First-principles data

* Fm-3m HfO2(110) on R-3c AlF3(11-20): r2SCAN+rVV10 with HSE06 band edges valence offset (film less substrate) 2.86 eV, conduction offset (film less substrate) -2.46 eV
* α-SnWO4(010)/trigonal SiO2(10-10): r2SCAN+rVV10 shortest distance across 1.65 Å